{"formula": "orthorhombic InSnBi", "sg": "Pnma", "case": "under biaxial strain of +0.5% in the (010) plane", "xc": "revTPSS", "electronic density of states near the Fermi level (within about 0.4 eV) [states/eV per atom]": 0.539}
{"formula": "orthorhombic NbSn2", "sg": "Fddd", "case": "at a pressure of 2 GPa", "xc": "r2SCAN", "electronic density of states near the Fermi level (within about 0.4 eV) [states/eV per atom]": 0.487}
{"formula": "orthorhombic AgCuHgGeSe4", "sg": "Ama2", "case": "uniaxial strain ε = +2.4% along [100]", "xc": "HSE06", "electronic density of states near the Fermi level (within about 0.4 eV) [states/eV per atom]": 0.296}
{"formula": "Ba3SrNi2Sb2O12", "sg": "P-4m2", "xc": "AM05", "electronic density of states near the Fermi level (within about 0.4 eV) [states/eV per atom]": 0.416}
{"formula": "trigonal SnSi4C", "sg": "P3m1", "xc": "v2-sregTM", "electronic density of states near the Fermi level (within about 0.4 eV) [states/eV per atom]": 0.212}
{"formula": "tetragonal Fe2InSi", "sg": "P4/mmm", "case": "(110)-layered antiferromagnetic order", "xc": "PBEsol+SOC", "remark": "doubtful: the average over energy may be far from the value at the Fermi level itself, and can even change the other way", "electronic density of states near the Fermi level (within about 0.4 eV) [states/eV per atom]": 1.185}
{"formula": "Ba4Co4SiGe3", "sg": "I4mm", "case": "+1% biaxial strain in the (001) plane", "xc": "optB88-vdW", "electronic density of states near the Fermi level (within about 0.4 eV) [states/eV per atom]": 0.800}
{"formula": "tetragonal RhIn3", "sg": "P4_2/mnm", "case": "at a pressure of 2 GPa", "xc": "TASK", "electronic density of states near the Fermi level (within about 0.4 eV) [states/eV per atom]": 0.264}
{"formula": "orthorhombic TaGa2O4", "sg": "Imma", "xc": "PBEsol", "electronic density of states near the Fermi level (within about 0.4 eV) [states/eV per atom]": 0.212}
{"formula": "CdMnGe", "sg": "P4/nmm", "xc": "r2SCAN", "electronic density of states near the Fermi level (within about 0.4 eV) [states/eV per atom]": 0.507, "maximum local spin moment [μB]": 3.726}
{"formula": "monoclinic Zr4Ir4Si3Ge", "sg": "Pm", "case": "uniaxial strain ε = -4.5% along [100]", "xc": "PBEsol", "electronic density of states near the Fermi level (within about 0.4 eV) [states/eV per atom]": 0.547, "E(ε) − E(0) [meV per atom]": 27.43, "longitudinal stress in uniaxial tension (+) or compression (−) [GPa]": -12.24}
{"formula": "monoclinic Sn2Cr3S8", "sg": "C2/m", "xc": "PBEsol", "electronic density of states near the Fermi level (within about 0.4 eV) [states/eV per atom]": 0.316, "spin polarization near the Fermi level [%]": 24.57, "maximum local spin moment [μB]": 2.503}
{"formula": "trigonal Ga3B2SbN3As3", "sg": "P31m", "case": "at a pressure of 3 GPa", "xc": "LDA", "electronic density of states near the Fermi level (within about 0.4 eV) [states/eV per atom]": 0.208}
{"formula": "MgSn3C4N8", "sg": "R-3m", "case": "on the lattice of MgZn3C4N8", "xc": "r2SCAN", "electronic density of states near the Fermi level (within about 0.4 eV) [states/eV per atom]": 0.060, "elastic constant C11 [GPa]": 113.4, "elastic constant C12 [GPa]": 162.1, "elastic constant C13 [GPa]": 226.8, "elastic constant C33 [GPa]": 466.1, "elastic constant C44 [GPa]": -18.18}
{"formula": "trigonal Zr5Se8Te2", "sg": "P3m1", "case": "under biaxial strain of -2% in the (0001) plane", "xc": "r2SCAN+rVV10", "electronic density of states near the Fermi level (within about 0.4 eV) [states/eV per atom]": 0.198, "E(ε) − E(0) [meV per atom]": 9.060, "mean in-plane stress σ_∥ (positive = tensile) [GPa]": -2.592}
{"formula": "MnB2", "sg": "P6/mmm", "measured": "ordered moment = 2.6 μB (for Mn, 77 K)", "xc": "rVV10+SOC", "electronic density of states near the Fermi level (within about 0.4 eV) [states/eV per atom]": 0.285, "maximum local spin moment [μB]": 2.114, "maximum absolute local orbital moment [μB]": 0.007}
{"formula": "orthorhombic Si2CGe", "sg": "Cmm2", "xc": "rSCAN", "electronic density of states near the Fermi level (within about 0.4 eV) [states/eV per atom]": 0.043}
{"formula": "C14 TaCo2", "sg": "P6_3/mmc", "case": "uniaxial strain ε = +4.5% along [11-20]", "xc": "LDA", "electronic density of states near the Fermi level (within about 0.4 eV) [states/eV per atom]": 1.472}
{"formula": "trigonal Pb3TaHf2O9", "sg": "P-3m1", "xc": "vdW-DF", "electronic density of states near the Fermi level (within about 0.4 eV) [states/eV per atom]": 0.319}
{"formula": "orthorhombic Cu6Pd2Sn3Sb", "sg": "Pmm2", "xc": "vdW-DF-cx", "electronic density of states near the Fermi level (within about 0.4 eV) [states/eV per atom]": 0.392}
{"formula": "trigonal MoZrSeTe3", "sg": "P3m1", "case": "applied [11-20]–[0001] shear of +1.5%", "xc": "HSE06", "electronic density of states near the Fermi level (within about 0.4 eV) [states/eV per atom]": 0.175}
{"formula": "SnPt3Te8", "sg": "P-3m1", "case": "+2% biaxial strain in the (0001) plane, other dimensions held", "xc": "SG4", "electronic density of states near the Fermi level (within about 0.4 eV) [states/eV per atom]": 0.412}
{"formula": "trigonal Cr4ZrSe8", "sg": "P-3m1", "xc": "OFR2", "electronic density of states near the Fermi level (within about 0.4 eV) [states/eV per atom]": 0.356, "spin polarization near the Fermi level [%]": 57.33, "maximum local spin moment [μB]": 2.885}
{"formula": "beta-Mn-type Mo3Al2C", "case": "uniaxial strain ε = +1.6% along [111]", "xc": "revTPSS", "electronic density of states near the Fermi level (within about 0.4 eV) [states/eV per atom]": 0.665}
{"formula": "monoclinic Nb2MoSe8", "sg": "C2/m", "xc": "r2SCAN", "electronic density of states near the Fermi level (within about 0.4 eV) [states/eV per atom]": 0.537}
{"formula": "monoclinic TaNb5C3S6", "sg": "Cm", "xc": "optB86b-vdW", "electronic density of states near the Fermi level (within about 0.4 eV) [states/eV per atom]": 0.292}
{"formula": "cubic Ni2GeS4", "sg": "Fd-3m", "case": "under biaxial strain of -3% in the (001) plane", "xc": "vdW-DF3-opt1", "electronic density of states near the Fermi level (within about 0.4 eV) [states/eV per atom]": 0.640, "mean in-plane stress σ_∥ (positive = tensile) [GPa]": -0.617}
{"formula": "orthorhombic Sc8AlInBi2N4", "sg": "Imm2", "xc": "LDA", "electronic density of states near the Fermi level (within about 0.4 eV) [states/eV per atom]": 0.499}
{"formula": "orthorhombic Zr4In2AlGa", "sg": "Cmmm", "xc": "PBEsol", "electronic density of states near the Fermi level (within about 0.4 eV) [states/eV per atom]": 0.672}
{"formula": "NbMo3S4Se4", "sg": "P-6m2", "xc": "LDA", "electronic density of states near the Fermi level (within about 0.4 eV) [states/eV per atom]": 0.231}
{"formula": "orthorhombic CdAuGa", "sg": "Pnma", "xc": "PBEsol", "electronic density of states near the Fermi level (within about 0.4 eV) [states/eV per atom]": 0.298}
{"formula": "hexagonal HfNi6Ge6", "sg": "P6/mmm", "case": "under biaxial strain of +1.5% in the (0001) plane", "xc": "HSE06", "electronic density of states near the Fermi level (within about 0.4 eV) [states/eV per atom]": 0.390, "E(ε) − E(0) [meV per atom]": 5.489, "mean in-plane stress σ_∥ (positive = tensile) [GPa]": 4.437}